Simulation summary

[PBEsol + transition-state theory with r2SCAN vibrations] Re2Al (I4/mmm), no deviation from stoichiometry (remark: the same calculation in r2SCAN missed its lab check on diffusion in compounds; a lower path may exist): Arrhenius activation energy at 300 °C of the net-transport (not tracer) diffusivity of Al (along c) = 7.48 eV, log10 of the net-transport (not tracer) diffusivity of Al in cm²/s at 100 °C (along c) = -98.7, log10 of the net-transport (not tracer) diffusivity of Al in cm²/s at 300 °C (along c) = -63.5, log10 of the net-transport (not tracer) diffusivity of Al in cm²/s at 400 °C (along c) = -53.7
[PBEsol + transition-state theory with r2SCAN vibrations] Al8Mo3 (C2/m), stoichiometric, monoclinic cell with β = 101° (remark: the same calculation in r2SCAN missed its lab check on diffusion in compounds; a lower path may exist): Arrhenius activation energy at 300 °C of the net-transport (not tracer) diffusivity of Al (along c) = 3.15 eV, log10 of the net-transport (not tracer) diffusivity of Al in cm²/s at 100 °C (along c) = -44.6, log10 of the net-transport (not tracer) diffusivity of Al in cm²/s at 300 °C (along c) = -29.8, log10 of the net-transport (not tracer) diffusivity of Al in cm²/s at 400 °C (along c) = -25.7
[RPBE + transition-state theory with r2SCAN vibrations] Al3Zr (Pm-3m), 0.2 at.% excess Zr (remark: the same calculation in r2SCAN missed its lab check on diffusion in compounds; a lower path may exist): Arrhenius activation energy at 300 °C of the net-transport (not tracer) diffusivity of Al = 1.23 eV, log10 of the net-transport (not tracer) diffusivity of Al in cm²/s at 100 °C = -19.5, log10 of the net-transport (not tracer) diffusivity of Al in cm²/s at 300 °C = -13.7, log10 of the net-transport (not tracer) diffusivity of Al in cm²/s at 400 °C = -12.1
[PBEsol + transition-state theory with r2SCAN vibrations] Al2Y (Fd-3m), stoichiometric crystal (remark: the same calculation in r2SCAN missed its lab check on diffusion in compounds; a lower path may exist): Arrhenius activation energy at 300 °C of the net-transport (not tracer) diffusivity of Al = 2.47 eV, log10 of the net-transport (not tracer) diffusivity of Al in cm²/s at 100 °C = -34.3, log10 of the net-transport (not tracer) diffusivity of Al in cm²/s at 300 °C = -22.6, log10 of the net-transport (not tracer) diffusivity of Al in cm²/s at 400 °C = -19.4
[PBEsol + transition-state theory with r2SCAN vibrations] ZrAl (Cmcm), 0.2 at.% excess Al (remark: the same calculation in r2SCAN missed its lab check on diffusion in compounds; a lower path may exist): Arrhenius activation energy at 300 °C of the net-transport (not tracer) diffusivity of Al (along a) = 2.32 eV, log10 of the net-transport (not tracer) diffusivity of Al in cm²/s at 100 °C (along a) = -33.7, log10 of the net-transport (not tracer) diffusivity of Al in cm²/s at 300 °C (along a) = -22.8, log10 of the net-transport (not tracer) diffusivity of Al in cm²/s at 400 °C (along a) = -19.7
[RPBE + transition-state theory with r2SCAN vibrations] Pd2Al3 (P-3m1), no deviation from stoichiometry (remark: the same calculation in r2SCAN missed its lab check on diffusion in compounds; a lower path may exist): Arrhenius activation energy at 300 °C of the net-transport (not tracer) diffusivity of Al (in the basal plane) = 1.30 eV, log10 of the net-transport (not tracer) diffusivity of Al in cm²/s at 100 °C (in the basal plane) = -18.3, log10 of the net-transport (not tracer) diffusivity of Al in cm²/s at 300 °C (in the basal plane) = -12.2, log10 of the net-transport (not tracer) diffusivity of Al in cm²/s at 400 °C (in the basal plane) = -10.5
[RPBE + transition-state theory with r2SCAN vibrations] Cu3Al (Pmmn), 0.2 at.% off stoichiometry on the Al-rich side, lattice constants a < b (remark: the same calculation in r2SCAN missed its lab check on diffusion in compounds; leaves out a mechanism that could be faster; a lower path may exist): Arrhenius activation energy at 300 °C of the net-transport (not tracer) diffusivity of Al (along a) = 1.56 eV, log10 of the net-transport (not tracer) diffusivity of Al in cm²/s at 100 °C (along a) = -24.4, log10 of the net-transport (not tracer) diffusivity of Al in cm²/s at 300 °C (along a) = -17.4, log10 of the net-transport (not tracer) diffusivity of Al in cm²/s at 400 °C (along a) = -15.3
[PBEsol + transition-state theory with r2SCAN vibrations] Pt2Al3 (P-3m1), 0.2 atomic percent excess aluminum (remark: the same calculation in r2SCAN missed its lab check on diffusion in compounds; a lower path may exist): Arrhenius activation energy at 300 °C of the net-transport (not tracer) diffusivity of Al (along c) = 1.14 eV, log10 of the net-transport (not tracer) diffusivity of Al in cm²/s at 100 °C (along c) = -18.2, log10 of the net-transport (not tracer) diffusivity of Al in cm²/s at 300 °C (along c) = -12.8, log10 of the net-transport (not tracer) diffusivity of Al in cm²/s at 400 °C (along c) = -11.3
[PBEsol + transition-state theory with r2SCAN vibrations] Al3Y (P63/mmc), 0.2 atomic percent excess yttrium (remark: the same calculation in r2SCAN missed its lab check on diffusion in compounds; a lower path may exist): Arrhenius activation energy at 300 °C of the net-transport (not tracer) diffusivity of Al (along c) = 1.46 eV, log10 of the net-transport (not tracer) diffusivity of Al in cm²/s at 100 °C (along c) = -23.7, log10 of the net-transport (not tracer) diffusivity of Al in cm²/s at 300 °C (along c) = -16.9, log10 of the net-transport (not tracer) diffusivity of Al in cm²/s at 400 °C (along c) = -15.0
[PBEsol + transition-state theory with r2SCAN vibrations] CuAl (C2/m), 0.2 at.% Al-rich, unit cell with β = 125° (remark: the same calculation in r2SCAN missed its lab check on diffusion in compounds; leaves out a mechanism that could be faster; a lower path may exist): Arrhenius activation energy at 300 °C of the net-transport (not tracer) diffusivity of Al (along c) = 1.75 eV, log10 of the net-transport (not tracer) diffusivity of Al in cm²/s at 100 °C (along c) = -24.5, log10 of the net-transport (not tracer) diffusivity of Al in cm²/s at 300 °C (along c) = -16.9, log10 of the net-transport (not tracer) diffusivity of Al in cm²/s at 400 °C (along c) = -14.6
[r2SCAN + transition-state theory with r2SCAN vibrations] tantalum trialuminide (Al3Ta) (I4/mmm), D0_22 structure, 0.2 at.% excess Ta (remark: this method missed its lab check on diffusion in compounds; a lower path may exist): Arrhenius activation energy at 300 °C of the net-transport (not tracer) diffusivity of Al (along c) = 2.70 eV, log10 of the net-transport (not tracer) diffusivity of Al in cm²/s at 100 °C (along c) = -38.4, log10 of the net-transport (not tracer) diffusivity of Al in cm²/s at 300 °C (along c) = -25.6, log10 of the net-transport (not tracer) diffusivity of Al in cm²/s at 400 °C (along c) = -22.1, prefactor of the net-transport (not tracer) diffusivity of Al (along c) = 0.01 cm²/s, activation volume of the net-transport (not tracer) diffusivity of Al (along c) = 0.94 atomic volumes
[PBEsol + transition-state theory with r2SCAN vibrations] Al5Mo (R-3c), 0.2 atomic percent excess aluminum (remark: the same calculation in r2SCAN missed its lab check on diffusion in compounds; a lower path may exist): Arrhenius activation energy at 300 °C of the net-transport (not tracer) diffusivity of Al (in the basal plane) = 1.53 eV, log10 of the net-transport (not tracer) diffusivity of Al in cm²/s at 100 °C (in the basal plane) = -22.0, log10 of the net-transport (not tracer) diffusivity of Al in cm²/s at 300 °C (in the basal plane) = -14.8, log10 of the net-transport (not tracer) diffusivity of Al in cm²/s at 400 °C (in the basal plane) = -12.8